| Crystal | Space group | Case | Method | Remark | Result |
|---|---|---|---|---|---|
| La_Al substitutional defect at the 180° DW on (11-20) in wz-AlN | - | IDB in the armchair configuration, defect charge q = 0, DW area of 107 Å² per defect | LDA on r2SCAN+rVV10 geometries | not checked against measurements | absolute energy difference between the two domains 0.000 eV |
| diamond cubic silicon | - | bismuth-silicon pair (Bi(Si)–Si(i)), charge state -1, Cs symmetry | HSE06 at r2SCAN's lattice | further local modes may be missing | length of the defect's shortest silicon–silicon bond in a supercell of 64 sites with one k-point 2.255 Å |
| CH3C(O)CC(CH2)O + O → CH3C(O)CC(CH)O + OH reaction with all species adsorbed on Mo(110) | - | - | RPBE//rev-vdW-DF2 | - | ΔE‡ from the separately adsorbed reactants 1.82 eV |
| aqueous cleavage of the Hf-O bond of Hf(OH)3-OZr(OH)3 (a cluster model of doped or mixed HfO2) by F⁻ | - | plus 3 explicit H2O, etchant conc. 1 M, route beginning with attachment of the incoming group to the metal | ωB97M-V/SMD//B3LYP-D4 | this method missed its lab check; the metal has fewer neighbors than in many solids, so may react far more easily than its film; the metal may hold too few waters; ωB97M-V's barriers on metals are below measured ones; forms with a further bridge, which can be much lower, were left out | gas-phase electronic contribution to ΔG‡ at 25 °C 49.6 kJ mol⁻¹; ΔΔG‡_solv (continuum model, 25 °C) 6.1 kJ mol⁻¹; ZPE contribution to ΔG‡ at 25 °C 1.5 kJ mol⁻¹; thermal enthalpy term in the activation free energy at 25 °C -4.2 kJ mol⁻¹; entropic component of the activation free energy (−TΔS, 25 °C) 7.9 kJ mol⁻¹ |
| free pair of neutral titanium and gold atoms | - | lowest electronic state located, positive if the negative end points away from Au | scalar-relativistic r2SCAN | - | dipole moment μ at an interatomic distance of 2.2 Å -1.49 D |
| bare Cu(111) | - | MoO2Cl2 adsorbed on a full inhibitor layer of butylphosphonic acid (bound by BuPO3H2 → PC4H10O3* + ½ H2; 5.4 per nm²), 1.48 nm² cell | rev-vdW-DF2//r2SCAN+rVV10 | not checked against measurements | E_ads of the molecule (negative = bound) -0.30 eV |
| amorphous In-Ga-Zn-O (In:Ga:Zn = 10:1:1) | - | In atom (bonded to 6 O at 2.13 to 2.28 Å), pristine, quenched model 3 | HSE06 on r2SCAN geometries | such values missed their lab check, which had only other elements; a learned potential made the glass | ¹¹⁵In nuclear quadrupole coupling constant (C_Q) 88 MHz |
| a-SiO2 (4.1 OH/nm²) | - | reaction [C2H5O]* + MoF6 → F* + [C2H5O]MoF5 at a full inhibitor layer of ethanol (bound by EtOH + OH* → C2H5O* + H2O; 3.4 per nm²), less one molecule per cell,, 1.45 nm² supercell | r2SCAN+rVV10 | one patch of a glass that a learned potential made; the slab has a lower form | transition-state Bader charge of the reacting Si atom 3.35 e; transition-state Bader charge of the reacting O atom -1.23 e; transition-state Bader charge of the reacting Mo atom 3.16 e; transition-state Bader charge of the reacting F atom -0.73 e |
| La-doped polar orthorhombic Hf0.5Zr0.5O2 (Pca2₁) with La on 6.25% of cation sites and charge-compensating vacancies on 1.56% of O sites | - | (001)-oriented film, ε = +1% (biaxial), one Hf15Zr15La2O63 special quasirandom structure, monodomain, x1 along the long cell axis, x3 along P referenced to fluorite | r2SCAN+rVV10 | not checked against measurements | e33 piezoelectric coefficient -1.81 C/m2; e31 piezoelectric coefficient -2.15 C/m2; e32 piezoelectric coefficient -1.82 C/m2; e15 piezoelectric coefficient -0.46 C/m2; e24 piezoelectric coefficient 0.53 C/m2 |
| free pair of neutral gold and thallium atoms | - | lowest state identified, spin-unrestricted SCF | scalar-relativistic r2SCAN | - | ⟨S^2⟩ at 1 Å separation 2.01; ⟨S^2⟩ at 1.1 Å separation 2.01; ⟨S^2⟩ at 1.2 Å separation 2.01; ⟨S^2⟩ at 1.3 Å separation 2.01; ⟨S^2⟩ at 1.4 Å separation 2.01; ⟨S^2⟩ at 1.5 Å separation 2.01 |
| La5Cu4P4O4Cl2 | I4/mmm | r2SCAN structure | r2SCAN + SOC + Boltzmann transport with a constant mean free path | not checked against measurements | three-axis-averaged transverse orbital Δρ/ρ(0) at Bℓ = 100 T nm (ℓ the mean free path) 2.0 %; three-axis-averaged transverse orbital Δρ/ρ(0) at Bℓ = 1000 T nm (ℓ the mean free path) 91 %; three-axis-averaged longitudinal orbital magnetoresistance at Bλ = 100 T·nm 0.053 %; three-axis-averaged longitudinal orbital magnetoresistance at Bλ = 1000 T·nm 0.28 % |
| pristine Co(0001) | - | inhibitor layer of bis(dimethylamino)dimethylsilane (bound by SiMe2(NMe2)2 → SiC6H17N2* + ½ H2), 1.47 nm² supercell | optB88-vdW//r2SCAN+rVV10 | r2SCAN+rVV10 missed its lab check on layers' densities and losses; another form might fill its gaps | maximum coverage before sites run out or added molecules gain over 0.5 eV less than the first 1.4 molecules per nm² |
| initially clean Ir(111) after adsorption of 11.8 Br atoms per nm² | - | 0.76 nm² surface cell | rev-vdW-DF2//r2SCAN+rVV10 | a rebuilt layer, which a real surface needn't reach; r2SCAN+rVV10 missed its lab check on level shifts | work function (WF) 6.25 eV; shift in work function (ΔΦ) caused by the surface modification 0.48 eV |
| intermediate in the aqueous cleavage of the Si-Cl bond of Si(SiH3)3-Cl (a cluster model of silicon after a halogen's etch) by acid hydrolysis with H3O⁺ | - | 3 further explicit waters, etchant at 1 mol/L, associative path; at this point: adduct | ωB97M-V/SMD//B3LYP-D4 | - | Si–Cl(leaving group) Wiberg bond index 0.47; IAO partial charge of the central Si 0.29 e; IAO-derived partial atomic charge on the Cl being displaced -0.58 e; Wiberg bond order of the new Si–O bond 0.31 |
| product complex for the gas-phase ligand-exchange reaction AlH(CH3)2 + SiH2Cl2 → Al(CH3)2Cl + SiH3Cl | - | calculated as a singlet | ωB97X-D3(BJ) | - | separation of the silicon and hydrogen atoms between which the reaction forms a bond 1.47 Å; MBO of the Si–H bond that forms in the reaction 0.95 |
| the reaction AlH3(N(CH3)3)* → AlH2(N(CH3)3)* + H* on Al/Ir-terminated IrAl(110) | - | - | harmonic transition-state theory on RPBE//rev-vdW-DF2 | a bond is so stretched that an adsorbate may be little more than its pieces; it probably has a faster way to split | common logarithm of the rate constant of the back reaction in s⁻¹ per site, at 300 °C and unit coverages 10.2 |
| 4H-SiC (P63mc) doped with 7.6×10²⁰ cm⁻³ Al (1.56% of the C sublattice) | - | charge-neutral periodic doping, hexagonal site bonded to 4 silicon atoms, cell fixed to the undoped r2SCAN lattice, dopant site symmetry 3m, no spin-orbit interaction | r²SCAN | not checked against measurements; another form is close in energy, and other methods may prefer it | band velocity relative to the undoped band's (corrected for the array's band folding, valence band, at the level that one hole per dopant would reach) 0.92; retained spectral weight of the unfolded valence band at the energy corresponding to one hole per dopant 80 %; share of the band on Al (valence band, at the level that one hole per dopant would reach) 0.3 %; share of the band on the replaced atom before doping (valence band, at the level that one hole per dopant would reach) 1.2 % |
| amorphous InGaZnO4 of low density (5.24 g/cm³) | - | In atom (bonded to 5 O; 2.53 Å from the defect) at an O vacancy (charge 0; the missing O was bonded to 1 In, 1 Ga and 1 Zn; nearest metals Zn at 1.6 Å, Ga at 1.8 Å, In at 2.5 Å, Zn at 2.6 Å and In at 3.1 Å) | r²SCAN | not checked against measurements; a learned potential made the glass; with the core hole its sign may differ | ΔEB(In 1s, initial state) with respect to the pristine-film In average 0.38 eV; defect-induced initial-state shift in the In 1s binding energy of the same atom -0.20 eV |
| aqueous conversion of [Cu(C2F3O2)(H2O)5]⁺ (octahedral, doublet, ligand bound by 1 carboxyl O) to [Cu(C2F3O2)(H2O)3]⁺ (square planar, doublet, ligand bound by 1 carboxyl O) | - | balanced by liquid water; ligand, in any protonation state: trifluoroacetate | r2SCAN-D4/SMD//B3LYP-D4 with no outer waters | not checked against measurements | standard Gibbs energy difference (products − reactants) at 25 °C 21.2 kJ mol⁻¹ |
| amorphous In-Ga-Zn-O (In:Ga:Zn = 4:2:3) | - | H atom (of a hydroxyl; nearest O at 0.971 and 1.99 Å; its O has Zn at 1.93 Å (which has 4 O), Zn at 2.02 Å (5 O), Zn at 2.38 Å (5 O)) at interstitial H (charge -1; as a hydroxyl; nearest metals Zn at 2.4 Å, Zn at 2.4 Å, Ga at 2.5 Å, Zn at 2.6 Å and Ga at 2.8 Å) | r²SCAN | such values missed their lab check, which had only other elements; a learned potential made the glass; it may ionize in a larger cell; metals trap two of the electrons, and in HSE06 such forms are almost never as stable as charge +1 | ²H NMR quadrupolar coupling parameter C_Q 0.271 MHz; ηQ 0.07 |
| H-covered Si(110) surface, apart from the reacting sites | - | reaction SnH3* → SnH* + H2(g) (elimination from an adsorbed fragment; the group's H leaves with one of its own H atoms) at two bonded surface atoms (Ge-SnH3 and Ge-H), 1.25 nm² surface cell | ωB97M-V//r2SCAN+rVV10 | not checked against measurements; the surface rearranged as it relaxed | reaction energy ΔEr to the isolated products 0.72 eV; ΔEr to the adsorbed product state, prior to desorption 0.65 eV; desorption energy of the gaseous product 0.07 eV |
| gas-phase reaction AuMe(PEt3) → AuMe + PEt3 | - | - | r2SCAN-D4//PBE0-D3(BJ) | this method missed its lab check | BDE at 298 K 205.2 kJ mol⁻¹ |
| AlN(10-10) surface terminated by one NH2 per top-layer Al and one H per top-layer N | - | reaction N-H* + N-AlCl2* → (N)2AlCl* + HCl (later ligand exchange; following N-H* + AlCl3 → N-AlCl2* + HCl; the grafted Al is bonded to one N and two NH2 of the surface), 0.93 nm² surface cell | r2SCAN+rVV10 | may be largely strain; other bonds change too | ΔE_ZPE of the reaction, with the products at infinite separation -0.21 eV |
| aqueous ligand exchange [Co(H2O)6]³⁺ + C3H2O4²⁻ → [Co(C3H2O4)(H2O)4]⁺ + 2 H2O | - | ligand, in any protonation state: malonate | LC-ωPBE-D3(BJ)/SMD//B3LYP-D4 with no outer waters | the same calculation in ωB97M-V/SMD missed its lab check; the method's mean absolute error on like measurements is 8.8 log units | common logarithm of the equilibrium binding constant at 25 °C 31.5 |